Simulation summary

crystal; system; functional; remark; Φ_n (P pointing away from the interface) [eV]; electron barrier Φ_e at the interface with positive bound polarization charge [eV]; φ_Bp at the interface where P points from the electrode into the film [eV]; Schottky barrier for holes Φ_Bp (P toward the contact) [eV]
a shorted capacitor of polar (Pca21) Hf0.5Zr0.5O2 (111) between Ru(0001) electrodes; 6 cation planes thick, ordered alloy, hcp Ru strained to fit the film, abrupt single-domain model, polarization counted from cubic fluorite, with 1/2 O added for each outermost cation at its top interface, polarized away from the top interface; PBEsol on r²SCAN+rVV10 geometries; the same calculation in HSE06 missed its lab check; 2.00; 1.78; 2.01; 2.23
ferroelectric Pca2_1 Hf0.5Zr0.5O2(001) film sandwiched between Ti-terminated TiN(111) electrodes under short-circuit conditions; cation-ordered alloy, 8 cation planes thick, rocksalt TiN coherently strained to the film, sharp interfaces, no domain walls, P with respect to cubic fluorite, fluorine excess of 1/2 per outermost cation at the upper interface, P away from that interface; PBEsol with a finer k-mesh on r²SCAN+rVV10 geometries; the same calculation in HSE06 missed its lab check; 0.46; 0.47; 3.56; 3.55
P4mm BaTiO3(001) slab between two RuO2-terminated SrRuO3(001) electrodes held at the same potential; 17 cation planes thick, ending in BaO, cubic perovskite SrRuO3 strained to fit the film, abrupt single-domain model, with Ca in place of all the outermost cations at its top interface, polarized toward the top interface; TASK on r²SCAN+rVV10 geometries; "the same calculation in HSE06 missed its lab check; sensitive to spin"; 1.32; 0.49; 1.28; 2.11
Pt(001)/P4mm-PbTiO3(001)/Pt(001) junction in short circuit; 13 cation planes thick, ending in TiO2, fcc Pt strained to fit the film, abrupt single-domain model; r²SCAN+rVV10; "the same calculation in HSE06 missed its lab check; a band edge is near the Fermi level in r2SCAN+rVV10, so carriers may spill into the film"; 0.80; 0.27; 1.22; 1.75
polar orthorhombic Hf0.5Zr0.5O2(001) thin film (space group Pca2_1) with tungsten (001) top and bottom electrodes shorted together; 8 cation layers thick, ordered alloy, bcc W strained to match the film, abrupt interfaces, single domain, polarization referenced to cubic fluorite; r²SCAN+rVV10; "the same calculation in HSE06 missed its lab check; the electrode is strained by up to 5.2%"; 1.42; 1.62; 3.18; 2.98
ferroelectric Pca2_1 HfO2(001) film sandwiched between W-terminated WN(0001) electrodes under short-circuit conditions; single-domain slab with 8 cation planes, WN in the NiAs structure strained to fit it, atomically abrupt interfaces, polarization measured from the cubic fluorite structure; PBEsol with a finer k-mesh on r²SCAN+rVV10 geometries; "the same calculation in HSE06 missed its lab check; the electrode is strained by up to 6.7%"; 1.37; 1.78; 3.02; 2.62
shorted thin-film capacitor of wurtzite-structured GaN(0001) with N-terminated TaN(111) as top and bottom electrodes; 8 cation layers, mismatch taken up by straining the rock-salt TaN, abrupt interfaces, no domain walls; LDA on r²SCAN+rVV10 geometries; "the same calculation in HSE06 missed its lab check; an electrode reconstructed; in GaN, electron barriers came out too high and hole barriers too low"; 1.01; 0.72; 0.97; 1.26
wurtzite Al0.75Sc0.25N(0001) capacitor with Zr-terminated ZrB2(0001) electrodes under short-circuit boundary conditions; single-domain ordered alloy film of 8 cation planes, less abundant cation in zigzag chains, atomically sharp contacts to AlB2-type ZrB2 strained to the film; PBEsol on r²SCAN+rVV10 geometries; "the same calculation in HSE06 missed its lab check; carriers spilled into the film in r2SCAN+rVV10, so barriers and fields reflect a pinned band edge, not the interface"; -0.09; 1.68; 3.82; 2.06